Calculated properties

- Ag2AuGe2Si3P6 [I-42m]: r²SCAN net moment 0.00 μB per atom
- Rh$_{5}$Si$_{3}$ [Pbam]: r²SCAN bulk modulus 209 GPa
- MgBeMn$_{2}$Al$_{4}$Mo$_{3}$O$_{16}$ [P3m1], temperature: 300: Boltzmann equation in r²SCAN (remark: without scattering by spins) mean lattice thermal conductivity in r2SCAN at 300 K 11.4 W/(m K), lattice thermal conductivity in its worst direction at 300 K by the Boltzmann equation in r2SCAN 8.00 W/(m K), ratio of the best direction's lattice thermal conductivity to the worst's at 300 K by the Boltzmann equation in r2SCAN 1.64
- CoMn$_{3}$N$_{4}$ [C2/m]: r²SCAN shear modulus 132 GPa, Young's modulus 335 GPa
- cubic BAs [F-43m], temperature: 300: Boltzmann equation in PET-MAD, on a structure that the potential relaxed and DFT didn't mean lattice thermal conductivity at 300 K by the Boltzmann equation in a learned potential 1215.16 W/(m K), lattice thermal conductivity in its best direction at 300 K by the Boltzmann equation in a learned potential 1215.16 W/(m K), lattice thermal conductivity in its worst direction at 300 K by the Boltzmann equation in a learned potential 1215.16 W/(m K), ratio of the best direction's lattice thermal conductivity to the worst's at 300 K by the Boltzmann equation in a learned potential 1.00, mean lattice thermal conductivity with one isotope of each element at 300 K by the Boltzmann equation in a learned potential 1384.24 W/(m K), mean width of the phonons, as a share of their frequency, at 300 K by the Boltzmann equation in a learned potential 0.03 % [measured: thermal conductivity = 1160 W/(m K) (zincblende, single crystal, 298 K, natural boron, highest of many spots, time-domain thermoreflectance)]
- CsBaCuO$_{2}$ [Pnma], temperature: 300: Boltzmann equation in PET-MAD, on a structure that the potential relaxed and DFT didn't share of the lattice thermal conductivity that is tunnelling between modes at 300 K by the Boltzmann equation in a learned potential 11.46 %, share of the heat-carrying phonons' scattering that is by four-phonon collisions at 300 K by the Boltzmann equation in a learned potential 9.2 %, free path beyond which half of the heat is carried at 300 K by the Boltzmann equation in a learned potential 19.1 nm, lattice thermal conductivity along a at 300 K by the Boltzmann equation in a learned potential 1.60 W/(m K), lattice thermal conductivity along b at 300 K by the Boltzmann equation in a learned potential 2.05 W/(m K), lattice thermal conductivity along c at 300 K by the Boltzmann equation in a learned potential 1.84 W/(m K)
- MgGa$_{2}$Te$_{4}$ [R-3m]: HSE06+D3 calculated band gap 0.78 eV
- CaIrO3-type CaTiO$_{3}$: r²SCAN energy of formation -3.38 eV per atom [measured: CaTiO3 (Pnma): formation enthalpy = -1660.6 kJ/mol (298 K)]
- Sn$_{3}$As$_{2}$Te [P-3m1]: r²SCAN+rVV10 density 6.79 g/cm³, energy above competing phases 37 meV/atom, cohesive energy 3.29 eV/atom, states at Fermi level 0.53 per eV per atom
- AgGa2AsS2 [P-4m2], bands: hse06, direction: fastest, kelvin: 300, field: 100, length: 50: ensemble Monte Carlo (on r²SCAN's valleys corrected by HSE06) maximum drift velocity of electrons 1.89 10⁷ cm/s, field at which electrons reach 90% of their maximum velocity 17 kV/cm, field at the electrons' peak velocity 24 kV/cm, fall of the electrons' velocity between the field of its maximum and twice that field 29 %, drift velocity of electrons at 100 kV/cm 0.94 10⁷ cm/s, mean energy of electrons at 100 kV/cm 0.638 eV
- MnGeP2 [I-42d], temperature: 300, mass of: P, mass: 14.0: Boltzmann equation in r²SCAN, with P's mass set to 14 mean width of the phonons, as a share of their frequency, at 300 K by the Boltzmann equation in r2SCAN, with one element's mass changed 0.37 %, share of the lattice thermal conductivity that is tunnelling between modes at 300 K by the Boltzmann equation in r2SCAN, with one element's mass changed 0.89 %, share of the heat-carrying phonons' scattering that is by four-phonon collisions at 300 K by the Boltzmann equation in r2SCAN, with one element's mass changed 8.5 %, free path beyond which half of the heat is carried at 300 K by the Boltzmann equation in r2SCAN, with one element's mass changed 121.7 nm
- CaCeN$_{2}$ [I4$_{1}$/amd]: r²SCAN energy of formation -1.52 eV per atom